Calculated properties

| Formula | Space group | Theory | Result |
|---|---|---|---|
| MgSb2F12 | P-1 | r2SCAN+rVV10 | exfoliation energy 17.9 meV/Å²; exfoliation energy 28 meV/atom; layer ionisation energy 11.23 eV |
| Cd2P2Se6 | R-3 | r2SCAN+rVV10 | exfoliation energy 16.4 meV/Å²; exfoliation energy 60 meV/atom; layer ionisation energy 5.89 eV; layer electron affinity 4.04 eV |
| ScPu2Cl6 | C2/m | r2SCAN+rVV10 | exfoliation energy 12.2 meV/Å²; exfoliation energy 50 meV/atom; exfoliation energy from a better stacking 13.5 meV/Å²; layer states at Fermi level 0.53 per eV per atom |
| Ba-Ni-Cu compound Ba₂NiCu | R3m | r2SCAN+rVV10 | exfoliation energy 37.3 meV/Å²; exfoliation energy 150 meV/atom; layer states at Fermi level 0.86 per eV per atom; layer work function 2.66 eV; layer net moment 0.73 μB per formula unit |
| Cr₂Te₂IBr | Pmm2 | r2SCAN+rVV10 | exfoliation energy 16.7 meV/Å²; exfoliation energy 58 meV/atom; layer states at Fermi level 0.17 per eV per atom; layer band overlap 0.34 eV; layer step in vacuum level 0.35 eV |
| TlAuBr₆ (thallium gold bromide) | P-1 | r2SCAN+rVV10 | exfoliation energy 13.4 meV/Å²; exfoliation energy 72 meV/atom; layer ionisation energy 7.15 eV |
| Sr-Rh-Ir compound Sr₆RhIr | Amm2 | r2SCAN+rVV10 | exfoliation energy 47.3 meV/Å²; exfoliation energy 249 meV/atom; layer states at Fermi level 0.60 per eV per atom; layer step in vacuum level 0.01 eV; layer thickness between outermost nuclei 4.37 Å |
| C7H7NO6Zn | C2/c | r2SCAN+rVV10 | exfoliation energy 30.0 meV/Å²; exfoliation energy 81 meV/atom; exfoliation energy without relaxing the layer 42.6 meV/Å²; layer ionisation energy 6.60 eV |
| Bi₄(P₂S₆)₃ | P2₁/c | r2SCAN+rVV10 | exfoliation energy 36.9 meV/Å²; exfoliation energy 87 meV/atom; exfoliation energy without relaxing the layer 46.7 meV/Å² |
| SrScP (strontium scandium phosphide) | P4/nmm | r2SCAN+rVV10 | exfoliation energy 49.0 meV/Å²; exfoliation energy 144 meV/atom; layer states at Fermi level 0.66 per eV per atom; layer work function 2.81 eV; layer net moment 0.13 μB per formula unit |
| titanium disulphide | P6₃/mmc | r2SCAN+rVV10 | exfoliation energy 13.3 meV/Å²; exfoliation energy 45 meV/atom; exfoliation energy from a better stacking 19.5 meV/Å²; layer ionisation energy 6.08 eV |
| NaOH | Cmcm | r2SCAN+rVV10 | exfoliation energy 19.4 meV/Å²; exfoliation energy 36 meV/atom; layer ionisation energy 4.36 eV; layer electron affinity 0.94 eV; layer thickness between outermost nuclei 4.52 Å |